First-principles data

| Crystal | System | Method | Remark | Result |
|---|---|---|---|---|
| O_i defect in amorphous In-Ga-Zn oxide, cation ratio In:Ga:Zn = 1:2:1 | at a site where it rests at charge 0 as a peroxide ion, with O bonded to In at 2.14 Å, In at 2.20 Å, and O bonded to Zn at 2.01 Å, Zn at 2.21 Å, In at 2.25 Å | r2SCAN | a learned potential made the glass; not checked against measurements, and a related check on crystals missed; a single hole may be bound too weakly; one site in one model | effective correlation energy U -0.61 eV |
| polar tetragonal (P4mm) PbTiO3(001) slab between the (001) faces of two short-circuited platinum electrodes | 17 cation planes thick, ending in PbO, fcc Pt strained to fit the film, abrupt single-domain model, with Sr in place of all the outermost cations at its top interface, polarized away from the top interface, at the interface that the polarization points toward | r²SCAN+rVV10 | not checked against measurements | surface density of contacts between the film's Pb and the electrode's Pt 6.6 per nm²; minimum d(Pb–Pt) across the interface (film Pb, electrode Pt) 2.67 angstrom; average Pb–Pt contact length (Pb in the film, Pt in the electrode) 2.67 angstrom |
| the product complex of the gas-phase ligand exchange Ir(MeCp)(cod) + Al(CH3)3 → Ir(CH3)(cod) + Al(MeCp)(CH3)2 | singlet; cod: 1,5-cyclooctadiene | ωB97M-V//ωB97X-D3(BJ) | not checked against measurements | ΔH_298 with respect to the isolated reactants 18.3 kJ mol⁻¹ |
| pair of neutral Rb atoms in vacuum | collision treated classically, repulsive wall only, lowest state found, as a function of relative translational energy | scalar-relativistic r²SCAN | not checked against measurements | σ_MT(E = 100 eV) 5.38 Å²; σ_MT(E = 300 eV) 3.09 Å²; σ_MT(E = 1000 eV) 1.55 Å²; σ_MT(E = 3000 eV) 0.813 Å² |